Computed values

Compound; System; Method; Remark; Result
bare amorphous HfO2; tricarbonyl(2,3-dimethylbutadiene)ruthenium adsorbed, 1.19 nm² cell; transition-state theory on r2SCAN+rVV10; one patch of a glass that a learned potential made; "molecular desorption activation energy from the local Arrhenius slope at 250 °C 1.26 eV; log10 of the frequency factor for molecular desorption in s⁻¹ at 250 °C 18.8; log10 k_des (k_des in s⁻¹) for desorption of the intact molecule at 150 °C 3.7; log10 k_des (k_des in s⁻¹) for desorption of the intact molecule at 250 °C 6.6; log10 k_des (k_des in s⁻¹) for desorption of the intact molecule at 350 °C 8.6; log10 k_des (k_des in s⁻¹) for desorption of the intact molecule at 450 °C 9.9"
SiOCH, modeled as methylated amorphous SiO2 with 2.8 Si-CH3 and 1.4 OH per nm²; "tricarbonyl(trimethylenemethane)ruthenium adsorbed on a full inhibitor layer of (3-aminopropyl)triethoxysilane (bound by APTES + H* → SiC7H18NO2* + C2H6O; 0.7 per nm²), simulation cell cross-section 1.45 nm²"; transition-state theory on rev-vdW-DF2//r2SCAN+rVV10; "not checked against measurements; one patch of a glass that a learned potential made; the slab may have a lower form; with estimated vibrations"; "molecular desorption activation energy from the local Arrhenius slope at 250 °C 0.49 eV; log10 k_des (k_des in s⁻¹) for desorption of the intact molecule at 150 °C 11.7; log10 k_des (k_des in s⁻¹) for desorption of the intact molecule at 250 °C 12.8"
amorphous MoO3 with 4.1 OH/nm² (model of the native oxide on Mo); "HfCl4 adsorbed on a full inhibitor layer of bis(dimethylamino)dimethylsilane (bound by SiMe2(NMe2)2 + H* → SiC4H12N* + C2H7N; 2.0 per nm²), simulation cell cross-section 1.46 nm²"; transition-state theory on r2SCAN+rVV10; "not checked against measurements; one patch of a glass that a learned potential made; with estimated vibrations"; "molecular desorption activation energy from the local Arrhenius slope at 250 °C 1.14 eV; log10 of the frequency factor for molecular desorption in s⁻¹ at 250 °C 17.8; log10 k_des (k_des in s⁻¹) for desorption of the intact molecule at 150 °C 4.1; log10 k_des (k_des in s⁻¹) for desorption of the intact molecule at 250 °C 6.8; log10 k_des (k_des in s⁻¹) for desorption of the intact molecule at 350 °C 8.5"
W(110) + (2×1)-O(3-fold hollow) at θ = 1/2; "HfCl4 adsorbed on a full inhibitor layer of (dimethylamino)trimethylsilane (bound by SiMe3(NMe2) → SiC3H9* + C2H6N*; 1.2 per nm²), simulation cell cross-section 1.70 nm²"; transition-state theory on optB88-vdW//r2SCAN+rVV10; "not checked against measurements; with estimated vibrations"; "molecular desorption activation energy from the local Arrhenius slope at 250 °C 1.47 eV; log10 k_des (k_des in s⁻¹) for desorption of the intact molecule at 150 °C -0.3; log10 k_des (k_des in s⁻¹) for desorption of the intact molecule at 250 °C 3.1; log10 k_des (k_des in s⁻¹) for desorption of the intact molecule at 350 °C 5.3"
clean (100)-oriented TiN surface; "MoO2Cl2 adsorbed on a full inhibitor layer of butanoic acid (bound by nPrCOOH → C4H7O2* + ½ H2; 5.6 per nm²), less one molecule per cell,, simulation cell cross-section 1.78 nm²"; transition-state theory on rev-vdW-DF2//r2SCAN+rVV10; "not checked against measurements; it binds more strongly between the inhibitors; the adsorbed precursor is ionized, so this holds only at about one per cell; with estimated vibrations"; "molecular desorption activation energy from the local Arrhenius slope at 400 °C 0.48 eV; log10 k_des (k_des in s⁻¹) for desorption of the intact molecule at 250 °C 11.8; log10 k_des (k_des in s⁻¹) for desorption of the intact molecule at 400 °C 12.9"
bare CoSi2(111), ending in a Si-Co-Si trilayer; "tetrakis(dimethylamido)hafnium adsorbed on a full inhibitor layer of aniline (bound by aniline → C6H6N* + H*; 3.6 per nm²), 1.10 nm² cell"; transition-state theory on optB88-vdW//r2SCAN+rVV10; "not checked against measurements; with estimated vibrations"; "molecular desorption activation energy from the local Arrhenius slope at 250 °C 0.89 eV; log10 k_des (k_des in s⁻¹) for desorption of the intact molecule at 150 °C 8.4; log10 k_des (k_des in s⁻¹) for desorption of the intact molecule at 250 °C 10.5; log10 k_des (k_des in s⁻¹) for desorption of the intact molecule at 350 °C 11.9"
NH2/NH-terminated amorphous Si3N4 (4.3 NH2/nm², 4.3 NH/nm²); "bis(ethylcyclopentadienyl)ruthenium adsorbed on a full inhibitor layer of phenol (bound by phenol → C6H5O* + H*; 1.7 per nm²), less one molecule per cell,, simulation cell cross-section 1.16 nm²"; transition-state theory on r2SCAN+rVV10; "not checked against measurements; one patch of a glass that a learned potential made; the slab has a lower form; with estimated vibrations"; "molecular desorption activation energy from the local Arrhenius slope at 250 °C 1.09 eV; log10 of the frequency factor for molecular desorption in s⁻¹ at 250 °C 18.2; log10 k_des (k_des in s⁻¹) for desorption of the intact molecule at 150 °C 5.3; log10 k_des (k_des in s⁻¹) for desorption of the intact molecule at 250 °C 7.8; log10 k_des (k_des in s⁻¹) for desorption of the intact molecule at 350 °C 9.4"
bare cubic TaN(100), distorted; "MoO2Cl2 adsorbed on a full inhibitor layer of aniline (bound by aniline → C6H6N* + ½ H2; 3.9 per nm²), 1.54 nm² cell"; transition-state theory on optB88-vdW//r2SCAN+rVV10; "not checked against measurements; its electronic state is in doubt; the adsorbed precursor is ionized, so this holds only at about one per cell; the ideal slab's distortion is peculiar to this cell; with estimated vibrations"; "molecular desorption activation energy from the local Arrhenius slope at 400 °C 1.25 eV; log10 k_des (k_des in s⁻¹) for desorption of the intact molecule at 250 °C 4.3; log10 k_des (k_des in s⁻¹) for desorption of the intact molecule at 400 °C 7.0; log10 k_des (k_des in s⁻¹) for desorption of the intact molecule at 550 °C 8.7"